Simulation summary

## Si(100)-(2×1), with one NH2 and one H on each dimer, and every NH2 on the same side of the row, O atom (in C5H8O2; bonded to H and C; accepting an H bond from N, donating an H bond to O) of reacted acetylacetone (enol) (inserted into a surface Si-Si bond), coverage 0.85 per nm²
PBEsol ΔSCF on r2SCAN+rVV10 geometries results
remark: other products may be lower
O 1s binding energy (referenced to the vacuum level of the adsorbate-free surface, calibrated to one measured line): 537.18 eV

## V–In pair (neutral atoms, isolated), unrestricted formalism, lowest electronic state obtained
scalar-relativistic r2SCAN results
S² expectation value at an internuclear distance of 2 Å: 12.01
S² expectation value at an internuclear distance of 2.2 Å: 12.01
S² expectation value at an internuclear distance of 2.4 Å: 12.01

## amorphous InGaZnO4 of low density (4.75 g/cm³), In atom (neighbours O at 2.08, 2.08, 2.13, 2.15 and 2.52 Å; nearest metal Ga at 3.14 Å; 2.33 Å from the defect) at an O vacancy (charge +1; the missing O was bonded to 2 In and 1 Ga; nearest metals Ga at 1.7 Å, In at 2.3 Å, In at 2.3 Å, Ga at 3.3 Å and Zn at 3.3 Å)
HSE06 on r2SCAN geometries results
remark: not checked against measurements; a learned potential made the glass; this method's Ga and In couplings were 30 to 70% too small in two measured radicals; the isotropic part lacks core polarization; this form is never the stable one in HSE06
isotropic part of the ¹¹⁵In hyperfine tensor: 389 MHz
principal hyperfine parameter Aii of ¹¹⁵In (smallest in magnitude): 381 MHz
intermediate-magnitude principal value of the ¹¹⁵In hyperfine tensor: 383 MHz
largest-magnitude eigenvalue of the In-115 hyperfine matrix: 403 MHz

## clean copper (111) surface, ordered monolayer of the carboxylic acid C11H5F17O2 (R-COOH → RCOO* + ½ H2, R = 1H,1H,2H,2H-perfluorodecyl), 3.64 molecules per square nanometre, with 2 in the computational cell
optB88-vdW on rev-vdW-DF2 geometries results
remark: not checked against measurements; noisy by about 0.05 eV
substrate work function before coating: 5.06 eV

## a 5-atom Mg cluster on bare α-Al2O3(0001), lowest form found, unreacted with the surface
r2SCAN+rVV10 results
remark: this method missed its lab check
average adatom–adatom binding energy per atom of the cluster, isolated-adatom reference (positive = attractive): 0.17 eV
E_(N−1) + E1 − EN (adsorbed clusters and isolated adatom): 0.42 eV
formation energy per atom relative to the bulk metal: -0.05 eV
cluster binding energy per atom with respect to atoms in vacuum (> 0 if bound): 1.87 eV
energy to split into supported clusters of 3 and 2 atoms: 0.59 eV

## amorphous 1:4:1 indium-gallium-zinc oxide, O atom (bonded to 1 In, 2 Ga and 1 Zn; 3.49 Å from the defect) at interstitial H (charge +1; as a hydroxyl; nearest metals Ga at 2.5 Å, In at 2.7 Å, Ga at 2.8 Å, In at 3.1 Å and Ga at 3.2 Å)
r2SCAN meta-GGA results
remark: such values missed their lab check; a learned potential made the glass
nuclear quadrupole coupling constant C_Q of ¹⁷O: -3.36 MHz
quadrupolar asymmetry: 0.65

## reaction TiCpCl3* → Ti(cyclo[CCHCHCHCH])Cl3* + H* on Si-terminated C54-TiSi2(111) precovered with 7.3 CH3 per nm², cell cross-section 1.36 nm^2
RPBE//rev-vdW-DF2 results
remark: the surface itself rearranges; the layer rearranges into a lower form than its reference; counts from the reactant's rearranged layer; the top may be too high, as its layer is in a higher form than the reactant's; may include a further rebuilding of the surface; the reactant is unbound in this method, so this means little
ETS − EIS, with the adsorbed reactant as initial state: 3.66 eV

## ZrO2:Y,Ta (12.5 and 12.5 cat%, respectively) in the monoclinic P21/c phase, cell and ions relaxed to zero stress, single Zr24Y4Ta4O64 SQS cell
r2SCAN+rVV10 results
remark: not checked against measurements
ε∞ (mean): 4.88

## cleavage of the Ge–Si bond by NH3 in water for the Ge(SiH3)(OH)2-SiH3 cluster model of SiGe, 3 extra explicit H2O, [etchant] = 1 M, direct route, no adduct
PBE0-D3(BJ)/SMD//B3LYP-D4 results
remark: this method missed its lab check; the change with temperature is unreliable; ωB97M-V's barriers for Ge and SiGe are far above those from measured etch rates
common logarithm of the transition-state theory (TST) rate per bond per second in 1 molar etchant at 80 °C: -8.9

## bare NiAl(110) surface, Mo(CO)6 adsorbed, simulation cell cross-section 0.92 nm²
r2SCAN+rVV10 results
μ_cell(after adsorption) − μ_cell(before adsorption), positive for the positive end outward: 0.03 e Å
Φ(with adsorbate) − Φ(without adsorbate): -0.06 eV
shift in the adsorption energy due to zero-point vibrations: -0.02 eV
ΔS_ads (harmonic, 250 °C, 1 bar): -217 J/(mol K)

## bare W(110) surface, F atom (bonded to 2 W of the surface; one of 2 alike) of reacted F2 (split into 2 × F (on W)), areal coverage of 0.88 per square nanometer
r2SCAN ΔSCF on r2SCAN+rVV10 geometries results
remark: its lab check passed, but had no case like this; other products may be lower
binding energy Eb of the fluorine 1s level with respect to the Fermi energy after calibration to one experimental line: 684.38 eV

## amorphous 2:1:3 indium-gallium-zinc oxide, In atom (with a share of the trapped electrons; neighbours O at 2.16, 2.17, 2.23, 2.28 and 2.31 Å; nearest metal Ga at 2.87 Å; 2.14 Å from the defect) at an O vacancy (charge 0; the missing O was bonded to 2 In, 1 Ga and 1 Zn; nearest metals Ga at 1.7 Å, In at 2.1 Å, In at 2.4 Å, Zn at 2.7 Å and Zn at 2.9 Å)
r2SCAN ΔSCF results
remark: not checked against measurements; a learned potential made the glass; it may ionize in a larger cell
In 3d XPS binding energy shift vs. the mean over In atoms in the defect-free film: -0.68 eV

## a-TiO2 (4.1 OH/nm²), reaction Ru(tmm)(CO)3 → Ru(tmm)(CO)2* + CO (Ru(tmm)(CO)3 = tricarbonyl(trimethylenemethane)ruthenium) at a full inhibitor layer of acetic acid (bound by AcOH + OH* → C2H3O2* + H2O; 4.1 per nm²), in-plane cell area 1.46 nm², pressure of the gas 10 Pa
transition-state theory on HSE06-D3(BJ)//r2SCAN+rVV10 results
remark: not checked against measurements; an unconfirmed saddle; one patch of a glass that a learned potential made; with estimated vibrations
log10 of the net rate per site in s⁻¹ at 150 °C, for this reaction in the absence of competing ones: -14.0
log10 of the net rate per site in s⁻¹ at 250 °C, for this reaction in the absence of competing ones: -11.5
log10 of the net rate per site in s⁻¹ at 350 °C, for this reaction in the absence of competing ones: -9.8

## α-cristobalite SiO2(101) with 4.9 single silanols per nm², N atom (in C8H21HfN2O; bonded to 2 C and Hf; one of 2 alike) of the adsorbed product of the step O-Hf(NEt2)3* + H2O → O-Hf(NEt2)2(OH)* + HNEt2 (earlier: Hf(NEt2)4 binds at O-H and loses NEt2 as HNEt2), coverage 0.61 per nm²
PBEsol ΔSCF on r2SCAN+rVV10 geometries results
remark: not checked against measurements; the product may have lower forms
core-level N 1s binding-energy shift (relative to N bonded to 2 C and Hf in gaseous Hf(NEt2)4): 0.11 eV

## isolated GaN(0001) slab of 10 cation planes built from the P6_3mc wurtzite phase, bare surfaces
r2SCAN+rVV10 results
remark: not checked against measurements; the relaxation didn't fully converge
polar displacement ratio u_mid/u_bulk (mid-film component along u_bulk): 96 %
mid-film cation–anion polar displacement (in-plane magnitude): 0.000 Å
polar displacement of cations relative to anions at the film center, toward the positive surface: 0.614 Å

## Ge-I, Be_Ge, at the measured lattice, charge -2, atom: Ge with 1 Be at 2.24 Å and 3 Ge at 2.46 Å, 2.2 Å from the defect
r2SCAN ΔSCF results
remark: such values missed their lab check; one k-point can split like atoms by about 0.3 eV
ΔBE(Ge 2p) vs. defect-free bulk: -0.89 eV
initial-state Ge 2p binding-energy shift with respect to the pristine crystal: -0.92 eV
core-hole screening component of the germanium 2p XPS chemical shift vs. the defect-free crystal: 0.03 eV